Simulation summary

With r2SCAN meta-GGA, we obtain for the (110) surface of TaNb$_{2}$Mo$_{3}$ (Amm2, #38) (thickness t = 7.8 Å) a WF of 3.84 eV.

Calculations on a (10$\bar{1}$0) slab of YZn$_{2}$Ga (around 7 Å in thickness, indices relative to the ordered structure's axes, outermost Y exchanged for Gd) with PBEsol+U+SOC yield a magnetization M of 0.91 μB per atom.

Calculations on a neutral Al-on-Fe antisite defect (13-fold site) in Fe$_{6}$Al$_{2}$B (P$\bar{6}$2m, #189) (27-atom supercell) with HSE06 hybrid DFT yield a mean density of states in a window of roughly ±0.4 eV centred on E$_{F}$ of 0.293 states/eV per atom, a spin polarization near E$_{F}$ of -48.99 %, a total spin moment m$_{s}$ of the cell of 42.96 μ_B and a largest atomic spin magnetic moment of 2.877 μ_B.

Calculations on Ti$_{3}$Zn$_{3}$N (Fd$\bar{3}$m, #227) with DFT-LDA (remark: doubtful: it includes the strain energy of another functional's geometry) yield a heat of formation of -0.87 eV/atom.

With r2SCAN+SOC, we obtain for Li-site Na in Li$_{2}$SrSnSe$_{4}$ (I$\bar{4}$2m, #121) (1 of 8 replaced) (remark: doubtful: it includes the strain energy of another functional's geometry) a substitutional energy of 0.30 eV.

With r2SCAN meta-GGA, we obtain for the (001) surface of FeSi-type PdGa (thickness t = 12.2 Å) a γ$_{surf}$ of 1.17 J m⁻².

With BEEF-vdW, we obtain for the (110) surface of Ge$_{4}$C (C2/m, #12) (thickness t = 3.6 Å) (remark: doubtful) a WF of 4.75 eV.

With BEEF-vdW, we obtain for Ge-site Ga in TiCoGe (Pnma, #62) (1 of 8 replaced) a substitutional energy of 0.56 eV.